With r2SCAN+U, we obtain for Pr3Mn2Sb3O14 [R-3m] a basal-plane hole effective mass of 13 m_0 and a m_h* (∥ c) of 4.7 m_0. With r2SCAN+U, we obtain for rhombohedral Ba₂MnTiO₆ [R3̄m, rhombohedral] a basal-plane hole effective mass of 3.1 m_0 and a m_h* (∥ c) of 3.7 m_0. Calculations on tetragonal RbSrH₂F [P4/mmm, tetragonal] with r2SCAN yield a basal-plane hole effective mass of 1.0 m_0 and a m_h* (∥ c) of 4.6 m_0. Calculations on orthorhombic NaLiAg₂Cl₄ [Pmn2₁, orthorhombic] with r2SCAN+rVV10 yield an a-axis hole effective mass of 0.41 m_0, a m_h* (∥ c) of 1.5 m_0 and an effective mass of holes in the b direction of 1.5 m_0. With r2SCAN+rVV10, we obtain for triclinic C₉H₁₄O₃ [P1̄, triclinic] a hole effective mass at 3° from [011] of 21 m_0. With r2SCAN+rVV10, we obtain for triclinic C₂H₆NI₂ [P1̄, triclinic] a hole effective mass at 14° from [101̄] of 0.83 m_0, a m_h* (18° from b*) of 1.5 m_0 and a hole effective mass at 9° from [111] of 6.4 m_0. Calculations on Na3Cr3GeSe8 [R-3m] with r2SCAN yield a basal-plane hole effective mass of 0.67 m_0 and a m_h* (∥ c) of 14 m_0. Calculations on PON [I212121] with r2SCAN yield an effective mass of holes in the b direction of 1.7 m_0, an a-axis hole effective mass of 2.6 m_0 and a m_h* (∥ c) of 2.7 m_0. Calculations on LuMoO4Br [P-1] with r2SCAN yield an a-axis hole effective mass of 0.39 m_0. With r2SCAN+rVV10, we obtain for triclinic Ba(O₂)F₃ [P1̄, triclinic] an effective mass of holes in the [110] direction of 4.4 m_0 and a hole effective mass at 25° from [11̄0] of 8.4 m_0. With r2SCAN+U, we obtain for rhombohedral Li₃CrCl₆ [R3̄, rhombohedral] a basal-plane hole effective mass of 6.9 m_0 and a m_h* (∥ c) of 9.9 m_0. With r2SCAN, we obtain for monoclinic Mg₅CrSe₆ [C2/m, monoclinic] an effective mass of holes in the b direction of 0.84 m_0, a hole eff. mass (18° from ab-plane normal) of 1.4 m_0 and an effective hole mass along a direction 18° from the a axis of 20 m_0. Calculations on tetragonal CsTl₂MnBr₅ [I4/mcm, tetragonal] with r2SCAN+U+rVV10 yield a basal-plane hole effective mass of 1.1 m_0 and a m_h* (∥ c) of 14 m_0. Calculations on monoclinic LiMo₂SbO₈ [C2/c, monoclinic] with r2SCAN yield a m_h* (3° from c) of 1.2 m_0, an effective mass of holes in the b direction of 8.8 m_0 and an effective mass of holes at 3° to the bc-plane normal of 12 m_0. Calculations on monoclinic Sc₂(TeO₃)₃ [P2₁/c, monoclinic] with r2SCAN yield a hole eff. mass (10° from ab-plane normal) of 4.2 m_0, an effective mass of holes in the b direction of 7.5 m_0 and an effective hole mass along a direction 10° from the a axis of 16 m_0. With r2SCAN+rVV10, we obtain for monoclinic K₂TeI₄Cl₂ [C2/m, monoclinic] an effective mass of holes in the b direction of 0.70 m_0, a m_h* (2° from c) of 0.91 m_0 and an effective mass of holes at 2° to the bc-plane normal of 25 m_0.